{"compound": "Ga4TeSeS2", "space_group": "P3m1", "method": "PET-OMAD-S+D3(BJ) (machine-learned potential)", "remark": "without LO-TO splitting", "maximum zone-center phonon frequency (no LO-TO splitting) [1/cm]": 329}
{"compound": "BiCuSeO", "space_group": "P4/nmm", "system": "at 10 GPa", "method": "GGA-PBEsol", "remark": "without LO-TO splitting", "maximum zone-center phonon frequency (no LO-TO splitting) [1/cm]": 456}
{"compound": "CeBrCl2", "space_group": "Pm", "method": "PET-OMat-S (machine-learned potential)", "remark": "without LO-TO splitting", "maximum zone-center phonon frequency (no LO-TO splitting) [1/cm]": 213}
{"compound": "TaW", "space_group": "Cmmm", "method": "GGA-PBEsol", "remark": "without LO-TO splitting", "maximum zone-center phonon frequency (no LO-TO splitting) [1/cm]": 200}
{"compound": "marcasite-type FeSe2", "space_group": "Pnnm", "method": "r²SCAN", "remark": "without LO-TO splitting", "maximum zone-center phonon frequency (no LO-TO splitting) [1/cm]": 318}
{"compound": "ordered PbS0.5Se0.5", "space_group": "R-3m", "system": "at 2 GPa", "method": "MACE-MPA-0 (machine-learned potential)", "remark": "without LO-TO splitting", "maximum zone-center phonon frequency (no LO-TO splitting) [1/cm]": 189}
{"compound": "NiTaO4", "space_group": "Cmmm", "method": "MACE-MPA-0 (machine-learned potential)", "remark": "without LO-TO splitting", "maximum zone-center phonon frequency (no LO-TO splitting) [1/cm]": 697}
{"compound": "KLaRu2O6", "space_group": "Amm2", "system": "+4.5% biaxial strain in the (001) plane, other dimensions held", "method": "GGA-PBEsol", "remark": "without LO-TO splitting", "maximum zone-center phonon frequency (no LO-TO splitting) [1/cm]": 614}